First-principles data

* Fe4CoPd2Ni (P4mm), (110) slab, 5.6 Å film: r2SCAN (remark: doubtful: it includes the strain energy of another functional's geometry) surface energy σ 2.09 J m⁻²
* HfAgCuIn (F-43m), (110) surface, 6.9 Å film: r²SCAN+SOC (remark: doubtful: it includes the strain energy of another functional's geometry) surface energy σ 1.35 J m⁻²
* WC-type RuB, (11-20) slab, 7.1 Å film: r2SCAN surface energy σ 3.14 J m⁻²
* Sc6SiSe3S2 (C2/m), (010) slab, 16.8 Å film: r²SCAN+SOC (remark: doubtful: it includes the strain energy of another functional's geometry) surface energy σ 1.02 J m⁻²
* Sc3SiSe2 (C2/c), (010) slab, 17.2 Å film: TM (remark: doubtful: it includes the strain energy of another functional's geometry) surface energy σ 1.67 J m⁻²
* Ca2ScBiO6 (P21/c), (010) slab, 5.8 Å film: HSE06 surface energy σ 1.17 J m⁻²
* Heusler ScPd2Pb, (110) slab, 4.7 Å film: MACE-MPA-0 (machine-learned potential) surface energy σ 0.73 J m⁻²
* BaIn3Bi (I4mm), (100) slab, 4.9 Å film: r2SCAN (remark: doubtful: the cells may differ in a second way, such as a distortion that only some of them made, so their differences needn't come from the stated change) surface energy σ 0.42 J m⁻²
* Mg6Si2N (Fm-3m), (111) slab, 14.6 Å film: PET-OMat-S (machine-learned potential) surface energy σ 0.67 J m⁻²
* Ni5Ga4Al (P4/mmm), (110) slab, 4.1 Å film: r2SCAN surface energy σ 1.38 J m⁻²
* CoPt3Ni2 (C2/m), (100) slab, 19.4 Å film: r²SCAN+rVV10 surface energy σ 2.05 J m⁻²
* LuAg4 (I4/m), (110) surface, 9.4 Å film: BEEF-vdW (remark: doubtful: it includes the strain energy of another functional's geometry) surface energy σ 1.00 J m⁻²
* MnFe4Co (P3m1), (11-20) slab, 4.9 Å film: PBEsol (remark: doubtful: the cells may differ in a second way, such as a distortion that only some of them made, so their differences needn't come from the stated change) surface energy σ 3.27 J m⁻²
* KAgF3 (Pnma), (001) surface, 12.0 Å film: PET-MAD-S 1.6 (machine-learned potential) (remark: doubtful: the cells may differ in a second way, such as a distortion that only some of them made, so their differences needn't come from the stated change) surface energy σ 0.32 J m⁻²
* Cs2PtF4Cl2 (I4/mmm), (100) slab, 7.0 Å film: SevenNet-0 (machine-learned potential) surface energy σ 0.13 J m⁻²
* NbRh (P4/mmm), (101) slab, 11.4 Å film: r²SCAN+D3(BJ) (remark: doubtful: the cells may differ in a second way, such as a distortion that only some of them made, so their differences needn't come from the stated change) surface energy σ 2.76 J m⁻²